{"compound": "InGa2As3 (010)", "space_group": "Imm2", "system": "6.2 Å thin film", "method": "PBE", "surface energy γ [J/m^2]": 0.56}
{"compound": "CoNiSi4 (101)", "space_group": "P4/mmm", "system": "9.3 Å thin film", "method": "LDA", "remark": "doubtful: it includes the strain energy of another functional's geometry", "surface energy γ [J/m^2]": 1.63}
{"compound": "LiCd (10-10)", "space_group": "R-3m", "system": "6.1 Å thin film", "method": "MACE-MPA-0 (machine-learned potential)", "surface energy γ [J/m^2]": 0.56}
{"compound": "SiGe2N4 (010)", "space_group": "P21/m", "system": "7.6 Å thin film", "method": "PBEsol", "surface energy γ [J/m^2]": 2.36}
{"compound": "Zn5Se2Te3 (11-20)", "space_group": "R3m", "system": "4.2 Å thin film", "method": "PBEsol", "surface energy γ [J/m^2]": 0.27}
{"compound": "fcc nickel (001)", "system": "8.8 Å thin film", "method": "MACE-MPA-0 (machine-learned potential)", "surface energy γ [J/m^2]": 3.28, "lab value": "Ni (Fm-3m): mean surface energy 2.3 J/m²"}
{"compound": "InSc2BN4", "space_group": "Cm", "system": "(010) surface, 6.9 Å film", "method": "PBEsol", "remark": "doubtful: the cells may differ in a second way, such as a distortion that only some of them made, so their differences needn't come from the stated change", "surface energy γ [J/m^2]": 0.68}
{"compound": "In2O3", "space_group": "C2/m", "system": "(100) surface, 5.8 Å film", "method": "CHGNet 0.3.0 (machine-learned potential)", "surface energy γ [J/m^2]": 0.55}